Calculated properties

With v2-sregTM, we obtain for tetragonal CaPt2GaSn(100) surface [P4/nmm, tetragonal] (8.5 Å slab) an electron work function of 4.0 eV.
Calculations on the (0001) surface of Mg2Sc2Ag3 [R-3m] (21.3 Å film) with hybrid DFT (HSE06) yield an electron work function of 3.7 eV.
With hybrid DFT (HSE06), we obtain for rhombohedral Ti2RhC(11-20) surface [R-3m, rhombohedral] (5.9 Å slab) an electron work function of 3.4 eV.
With DFT (r2SCAN), we obtain for orthorhombic HfIrGe(100) surface [Pnma, orthorhombic] (6.5 Å slab) an electron work function of 3.2 eV.
Calculations on cubic double perovskite Ba2YMoO6(110) surface (8.8 Å slab) with BEEF-vdW yield an electron work function of 3.3 eV.
Calculations on the (100) surface of SnPtO4 [Cmmm] (9.8 Å film) with DFT (r2SCAN) yield an electron work function of 7.4 eV.
Calculations on a free-standing 2D crystal of monoclinic Mo4ReS8Se2 [Cm, monoclinic] (number of layers: 1) with TASK yield an electron work function of 4.0 eV.
Calculations on a thin film exposing the (110) face of Cs2Rh2NiS4 (ca. 8 Å thick, in the ordered crystal's own setting, outermost S sites occupied by Se) with BEEF-vdW yield an electron work function of 4.0 eV.
With PBEsol+SOC, we obtain for hexagonal MnAu3(0001) surface [P63/mmc, hexagonal] (7.0 Å slab) (remark: not the ground state) an electron work function of 5.0 eV.
Calculations on tetragonal Hf2MoPd(110) surface [P4/mmm, tetragonal] (9.3 Å slab) with r²SCAN+SOC yield an electron work function of 4.3 eV.
Calculations on a thin film exposing the (100) face of MnPd2Ga (approximately 8 Å in thickness, {110}-oriented in the parent tetragonal frame, cadmium in place of the outermost gallium) with hybrid DFT (HSE06) yield an electron work function of 4.1 eV.
Calculations on a sheet of Hf2TaSe3Te3 [Cm] (1 layer) with HISS (remark: doubtful) yield an electron work function of 4.8 eV.
With WC, we obtain for tetragonal Mg5AgSn4(110) surface [P4/mmm, tetragonal] (9.4 Å slab) an electron work function of 3.9 eV.
Calculations on cubic MgHfNiZn(110) surface [F-43m, cubic] (8.9 Å slab) with DFT-LDA yield an electron work function of 4.2 eV.
Calculations on a thin film exposing the (001) face of Ba3Pd3Cu (ca. 15 Å thick, in the ordered crystal's own setting, outermost Pd sites occupied by Au) with DFT (PBEsol) yield an electron work function of 2.5 eV.
With r²SCAN+SOC, we obtain for rhombohedral Ca2BiS(11-20) surface [R-3m, rhombohedral] (4.0 Å slab) (remark: doubtful) an electron work function of 3.2 eV.